Simulation summary

When FeCo$_4$Pt [F$\bar{4}$3m] is calculated with r²SCAN, the net moment is 1.83 μB/atom.

We ran HSE06 on Ga$_3$AlPSb$_3$ [R3m] ((0001) biaxial strain, ε = -0.5%) and found that its density of states within about 0.2 eV of the Fermi level is 0.019 states/eV per atom.

When TiWV2C4 [C2/m] is calculated with r²SCAN, the energy of formation is -0.56 eV/atom.

When Ti$_5$Ru$_6$Al [Immm] is calculated with PBEsol, the elastic Debye temperature is 503.0 K.

When rhombohedral BiFeO3 [R3c] (+5.4% shear strain between [0001] and [11-20]) is calculated with r²SCAN+rVV10, the net moment is 0.00 μB/atom. In the lab, BiFeO3 (perovskite) shows a saturation moment per atom of 0.01 μB (in a saturating field, 5 K, weak ferromagnetism of canted antiferromagnet, epitaxial film, SQUID magnetometry).

When ordered PbS$_{0.25}$Te$_{0.75}$ [P4/mmm] ([001] axis strained uniaxially by -1%) is calculated with r²SCAN, the energy relative to the unstrained cell is 1.301 meV/atom and the uniaxial stress, positive in tension is -1.257 GPa.

We ran PBEsol on V$_3$SnC [Cmcm] and found that its density of states within about 0.2 eV of the Fermi level is 0.844 states/eV per atom.

We ran r²SCAN on Ta$_5$WSi$_8$ [Amm2] and found that its density is 10.46 g/cm³, its mean distance to the nearest neighbour is 2.674 Å, its lattice constant a is 4.654 Å, its lattice constant b is 4.653 Å, its lattice constant c is 19.25 Å and its mean distance from the W site to its 14 nearest neighbours is 2.897 Å.

When ilmenite NiTiO$_3$ [R$\bar{3}$] is calculated with r²SCAN (remark: doubtful), the mean electron mass is 2.01 m_e.

We ran MACE-MPA-0 (machine-learned potential) on Mo$_3$Co$_2$Cu$_3$ [R32] and found that its energy of formation is 0.30 eV/atom.

We ran PBEsol on LuInCr$_2$O$_8$ [P$\bar{3}$m1] and found that its Poisson's ratio (Hill average) is 0.324, its longitudinal speed of sound in a polycrystal is 3.712 km/s, its transverse speed of sound in a polycrystal is 1.894 km/s and its elastic Debye temperature is 247.1 K.

We ran PBEsol on K$_3$MgZn$_2$Sb$_3$O$_{12}$ [C2] and found that its density is 3.470 g/cm³, its mean distance to the nearest neighbour is 2.018 Å, its lattice constant a is 18.27 Å, its lattice constant b is 7.919 Å, its lattice constant c is 5.785 Å and its β of the conventional cell is 108.4 °.

When NbWRu2Ni4Si10 [C2] is calculated with MACE-MPA-0 (machine-learned potential), the energy of formation is -0.29 eV/atom.

We ran r²SCAN+SOC on Ag$_2$TiN$_2$ [P$\bar{3}$m1] and found that its volume is 12.5 Å³/atom.

When HgCdZn$_2$TeSe$_3$ [Pm] is calculated with r²SCAN, the volume is 27.3 Å³/atom.

We ran PBEsol on NbAlCo$_2$ [Amm2] (in the NbIrCo$_2$ lattice) and found that its density of states within about 0.2 eV of the Fermi level is 0.774 states/eV per atom.

When MgZn$_3$STe$_3$ [R3m] is calculated with PBEsol, the calculated band gap is 0.57 eV.

When ZnTiGeO5 [C2/c] is calculated with rigid-ion Morse (force field), the volume is 11.9 Å³/atom.

When Ba$_2$CoB$_2$O$_6$ [R$\bar{3}$m] ((0001) biaxial strain, ε = +3.6%) is calculated with SCAN, the net moment is 0.27 μB/atom.

We ran SevenNet-0 (machine-learned potential) on Ni$_5$Ag$_3$ [Cmmm] and found that its energy of formation is 0.24 eV/atom.

When TlGaF$_6$ [R$\bar{3}$] (in the InGaF$_6$ lattice) is calculated with PBEsol, the elastic constant C33 is 76.84 GPa, the elastic constant C44 is 44.29 GPa, the longitudinal speed of sound in a polycrystal is 3.279 km/s, the transverse speed of sound in a polycrystal is 1.982 km/s and the elastic Debye temperature is 276.1 K.

We ran HSE06 on Sr$_2$Cu$_2$O$_5$ [Pbam] ([001] axis strained uniaxially by -2%) and found that its volume is 12.3 Å³/atom.

We ran BEEF-vdW on BaCa2Sn [Cmcm] (+1.6% biaxial strain in the (001) plane, other dimensions held) and found that its density of states within about 0.2 eV of the Fermi level is 0.510 states/eV per atom.

We ran HSE06+D3 on SbSe2 [C2/m] (+1% biaxial strain in the (001) plane) and found that its lattice constant a is 16.37 Å, its lattice constant b is 4.087 Å, its lattice constant c is 12.28 Å, its density is 5.590 g/cm³, its mean distance to the nearest neighbour is 2.505 Å and its shortest distance from Se to its first shell of neighbours is 2.355 Å.

When WCo$_4$Rh$_4$ [Cm] ((100) biaxial strain, ε = +2%) is calculated with HSE12 (remark: doubtful: the run may have ended in a false, metastable or unconverged electronic or spin state), the density of states within about 0.2 eV of the Fermi level is 0.343 states/eV per atom, the spin polarisation near the Fermi level is -29.97 % and the largest spin moment on one atom is 2.450 μB.

We ran GAM on Co1 F6 Ir1 [No. 148] and found that its net moment is 0.50 μB/atom.

When Al$_4$B$_3$Sb$_7$ [Imm2] is calculated with r²SCAN (remark: doubtful), the mean electron mass is 0.20 m_e.

When SnWS2Se2 [P-3m1] is calculated with r²SCAN+rVV10, the volume is 21.9 Å³/atom.

We ran r²SCAN on LaY2O4 [Cmcm] (-1.5% biaxial strain in the (001) plane) and found that its energy relative to the unstrained cell is 5.836 meV/atom and its mean in-plane stress, positive in tension is -4.204 GPa.

We ran LDA on Pd$_2$AuAgSn$_4$ [P$\bar{3}$m1] ([0001] axis strained uniaxially by +1%) and found that its density of states within about 0.2 eV of the Fermi level is 0.368 states/eV per atom.

When Y$_4$N$_2$STe$_2$ [C2/m] is calculated with PBEsol, the volume is 23.3 Å³/atom.

When Mg2CdZn2O5 [I-4m2] is calculated with SevenNet-0 (machine-learned potential), the volume is 13.2 Å³/atom.